| compound | case | theory | remark | C_Q(¹⁷O) [MHz] |
|---|---|---|---|---|
| low-density a-InGaZnO₄ (ρ = 4.75 g/cm³) | O atom (bonded to 2 In and 1 Zn; 3.37 Å from the defect) at interstitial H (charge -1; as H on metal; nearest metals Zn at 1.7 Å, In at 1.9 Å, In at 3.4 Å, Zn at 3.5 Å and Ga at 3.5 Å) | HSE06 on r²SCAN geometries | such values missed their lab check; a learned potential made the glass; usually not the lowest form at this charge; includes a lasting rearrangement of the glass | 3.28 |